When the undissociated screw dislocation in ZnTe (space group F4̄3m, no. 216) (Burgers vector 1/2⟨110⟩, line along ⟨110⟩, core structure: shuffle set, in the middle of a six-membered ring, dipole array with cores 21 Å apart) is calculated with dielectric-dependent r2SCAN hybrid on r2SCAN geometries (remark: the same calculation in r2SCAN missed its lab check), the E_core − E_core(lowest structure in r2SCAN) is 0.011 eV/Å.
When the threading edge (a-type) dislocation in AlN (space group P63mc) (Burgers vector 1/3⟨11-20⟩, line along [0001], glide plane (1-100), core structure: 4 ring, dipole array with cores 18 Å apart) is calculated with dielectric-dependent r2SCAN hybrid on r2SCAN geometries (remark: the same calculation in r2SCAN missed its lab check; depends a little on where the elastic correction puts the line; microscopy shows another core structure; its two lowest structures tie in other cells; the structures' cores lie at unlike spacings), the E_core − E_core(lowest structure in r2SCAN) is 0.060 eV/Å.
When the 90-degree Shockley partial in BAs (space group F4̄3m, no. 216) (Burgers vector 1/6⟨112⟩, line along ⟨110⟩, glide plane (111), core structure: glide set, with the single-period reconstruction, dipole array with cores 16 Å apart) is calculated with HSE06 on r2SCAN geometries (remark: the same calculation in r2SCAN missed its lab check; the cell has little or no gap, so it may not be converged), the core energy relative to the lowest-energy core structure in r2SCAN, average of the As and B cores is 0.079 eV/Å.
When the 90-degree Shockley partial in AlP (space group F4̄3m, no. 216) (Burgers vector 1/6⟨112⟩, line along ⟨110⟩, glide plane (111), core structure: glide set, with the single-period reconstruction, dipole array with cores 19 Å apart) is calculated with HSE06 on r2SCAN geometries (remark: the same calculation in r2SCAN missed its lab check; the cell has little or no gap, so it may not be converged), the core energy relative to the lowest-energy core structure in r2SCAN, average of the Al and P cores is 0.046 eV/Å.
We ran r2SCAN on the c-type screw dislocation threading along [0001] in InN (space group P6₃mc, no. 186) (Burgers vector [0001], line along [0001], core structure: double 6 ring, with its middle columns unbonded, dipole array with cores 21 Å apart) (remark: this method missed its lab check; the cell has little or no gap, so it may not be converged) and found that its E_core − E_core(lowest structure in r2SCAN) is 0.430 eV/Å.
We ran HSE06 on r2SCAN geometries on the undissociated screw dislocation in GaSb (space group F4̄3m, no. 216) (Burgers vector 1/2⟨110⟩, line along ⟨110⟩, core structure: glide set, reconstructed with a double period, dipole array with cores 21 Å apart) (remark: the same calculation in r2SCAN missed its lab check; the lowest core is split in two, so its energy depends on the cell) and found that its E_core − E_core(lowest structure in r2SCAN) is 0.049 eV/Å.
When the (a+c)-type threading dislocation in ZnO (space group P6₃mc, no. 186) (Burgers vector 1/3⟨11-23⟩, line along [0001], glide plane (1-100), core structure: 5/7 ring, dipole array with cores 18 Å apart) is calculated with r2SCAN (remark: this method missed its lab check; the lowest core is split in two, so its energy depends on the cell; the structures' cores lie at unlike spacings), the E_core − E_core(lowest structure in r2SCAN) is 0.123 eV/Å.
When the 90-degree Shockley partial in AlSb (space group F4̄3m, no. 216) (Burgers vector 1/6⟨112⟩, line along ⟨110⟩, glide plane (111), core structure: glide set, with the single-period reconstruction, dipole array with cores 21 Å apart) is calculated with r2SCAN (remark: this method missed its lab check; the cell has little or no gap, so it may not be converged), the core energy relative to the lowest-energy core structure in r2SCAN, average of the Al and Sb cores is 0.031 eV/Å.